Simulation summary

LDA gives the (010) face of ScInN₂ (Pmmn) (9.1 Å film) a calculated lowest direct bandgap of 1.870 eV. PBEsol gives the (100) face of orthorhombic PtSi (Pnma) (5.6 Å film) an electronic density of states near the Fermi level (within about 0.2 eV) of 0.573 states/eV per atom.